DFT results

Q: What does LAK on r²SCAN geometries give for an O atom (bonded to 1 Ga and 3 Zn; to 1 Ga and 2 Zn without the defect; 3.94 Å from the defect) at an O vacancy (charge +2; the missing O was bonded to 4 Zn; nearest metals Zn at 2.1 Å, Zn at 2.4 Å, Zn at 2.5 Å, Zn at 2.9 Å and Ga at 3.0 Å) in amorphous gallium zinc oxide with an atomic Ga:Zn ratio of 1:2 (remark: such values missed their lab check; a learned potential made the glass; includes a lasting rearrangement of the glass)?
A: The C_Q(¹⁷O) is -2.60 MHz.

Task: estimate the LAK on r²SCAN geometries result for an O atom (bonded to 1 Ga and 3 Zn at 1.92 to 2.08 Å) in low-density amorphous InGaZnO4 (5.53 g/cm³) (non-defective cell, melt-quench realization 6) (remark: such values missed their lab check; a learned potential made the glass).
Answer: C_Q(¹⁷O) -1.78 MHz

Task: estimate the r²SCAN result for an O atom (bonded to 3 In and 1 Zn at 1.94 to 2.34 Å) in amorphous indium gallium zinc oxide with an atomic ratio of In:Ga:Zn = 1:1:2 (non-defective cell, melt-quench realization 1) (remark: such values missed their lab check; a learned potential made the glass).
Answer: C_Q(¹⁷O) -2.80 MHz and EFG asymmetry parameter η 0.20

Task: estimate the HSE06 on r²SCAN geometries result for an O atom (bonded to 1 In, 1 Ga and 1 Zn; to 2 In, 1 Ga and 1 Zn without the defect; 2.46 Å from the defect) at an O vacancy holding one H (charge +1; as H on metal; the missing O was bonded to 1 In, 1 Ga and 1 Zn; nearest metals Ga at 1.7 Å, Zn at 2.1 Å, In at 2.1 Å, In at 3.6 Å and In at 3.8 Å) in amorphous indium gallium zinc oxide with an atomic ratio of In:Ga:Zn = 2:1:1 (remark: such values missed their lab check; a learned potential made the glass).
Answer: C_Q(¹⁷O) 4.42 MHz

Task: estimate the r²SCAN result for an O atom (bonded to 3 In and 1 Ga; 3.07 Å from the defect) at an O vacancy (charge 0; the missing O was bonded to 1 In and 2 Ga; nearest metals Ga at 2.0 Å, In at 2.1 Å, Ga at 2.3 Å, In at 2.4 Å and In at 3.2 Å) in amorphous indium gallium oxide with an atomic In:Ga ratio of 2:1 (remark: such values missed their lab check; a learned potential made the glass).
Answer: C_Q(¹⁷O) 2.28 MHz and EFG asymmetry parameter η 0.82

Q: What does LAK on r²SCAN geometries give for an O atom (bonded to 2 In and 1 Ga; 2.69 Å from the defect) at an O vacancy (charge 0; the missing O was bonded to 1 Ga and 2 Zn; nearest metals Ga at 1.6 Å, Zn at 1.7 Å, Zn at 1.8 Å, In at 3.0 Å and Ga at 3.4 Å) in amorphous indium gallium zinc oxide with an atomic ratio of In:Ga:Zn = 5:1:3 (remark: such values missed their lab check; a learned potential made the glass)?
A: The C_Q(¹⁷O) is 4.34 MHz.

Q: What does LAK on r²SCAN geometries give for an O atom (bonded to 1 In and 2 Ga; 3.62 Å from the defect) at an O vacancy holding two H (charge +2; as one H on metal and a hydroxyl; the missing O was bonded to 2 In and 1 Zn; nearest metals In at 1.9 Å, Zn at 2.3 Å, In at 2.6 Å, Ga at 2.9 Å and Ga at 3.3 Å) in amorphous indium gallium zinc oxide with an atomic ratio of In:Ga:Zn = 3:2:1 (remark: such values missed their lab check; a learned potential made the glass)?
A: The C_Q(¹⁷O) is 5.08 MHz.

Task: estimate the r²SCAN result for an O atom (bonded to 3 In and 1 Zn; 3.82 Å from the defect) at interstitial H (charge -1; as a hydroxyl; nearest metals Ga at 2.4 Å, Zn at 2.5 Å, Ga at 2.8 Å, Ga at 2.9 Å and In at 3.0 Å) in amorphous In-Ga-Zn oxide (In:Ga:Zn = 4:2:3) (remark: such values missed their lab check; a learned potential made the glass; it may ionize in a larger cell; metals trap two of the electrons, and in HSE06 such forms are almost never as stable as charge +1; includes a lasting rearrangement of the glass).
Answer: C_Q(¹⁷O) -1.77 MHz and EFG asymmetry parameter η 0.74